Simulation summary

crystal & system & method & remark & result \\
\hline
gaseous ZnEt2(OH2)⁻ & doublet, in loosely held pieces, anion of: aquadiethylzinc & ωB97X-D3(BJ) & the ion is at best metastable & shortest Zn-C distance 2.038 Å; Zn-O distance 3.622 Å \\
gaseous ZnMe(CH2Ph) & name: (benzyl)(methyl)zinc & ωB97X-D3(BJ) & - & shortest Zn-C distance (center to ligand) 1.941 Å; longest Zn-C distance (center to ligand) 1.959 Å; C-Zn-C angle 178 degrees \\
gaseous Zn(MeCp)2 & - & PBE0-D3(BJ) & - & shortest Zn-C distance (centre to ligand) 1.973 Å; longest Zn-C distance (centre to ligand) 3.294 Å; intrinsic atomic orbital charge on the central Zn 1.45 e; Bader charge on the central Zn 0.94 e \\
gaseous Zn(allyl)Me⁻ & doublet, anion of: (allyl)(methyl)zinc & ωB97X-D3(BJ) & the ion is at best metastable & shortest Zn-C distance (center to ligand) 2.025 Å; longest Zn-C distance (center to ligand) 3.756 Å; C-Zn-allyl angle 110 degrees \\
gaseous ZnMe(iBu) & name: isobutyl(methyl)zinc & ωB97X-D3(BJ) & - & shortest Zn-C distance (center to ligand) 1.946 Å; longest Zn-C distance (center to ligand) 1.957 Å; C-Zn-C angle 180 degrees \\
gaseous ZnCp2 & - & PBE0-D3(BJ) & - & shortest Zn-C distance (centre to ligand) 1.977 Å; longest Zn-C distance (centre to ligand) 3.293 Å; intrinsic atomic orbital charge on the central Zn 1.47 e; Bader charge on the central Zn 0.96 e \\
gaseous ZnMe(nPr) & - & PBE0-D3(BJ) & - & shortest Zn-C distance (centre to ligand) 1.929 Å; longest Zn-C distance (centre to ligand) 1.942 Å; intrinsic atomic orbital charge on the central Zn 1.16 e; Bader charge on the central Zn 0.81 e \\
gaseous ZnEt(vinyl)⁺ & doublet, cation of: ethyl(vinyl)zinc & ωB97X-D3(BJ) & - & shortest Zn-C distance (center to ligand) 1.935 Å; longest Zn-C distance (center to ligand) 2.151 Å; C-Zn-C angle 179 degrees \\
gaseous ZnMe(tBu)⁻ & doublet, anion of: (tert-butyl)(methyl)zinc & ωB97X-D3(BJ) & more diffuse functions might bind the anion more; the ion is at best metastable & shortest Zn-C distance (center to ligand) 2.023 Å; longest Zn-C distance (center to ligand) 2.054 Å; C-Zn-C angle 130 degrees \\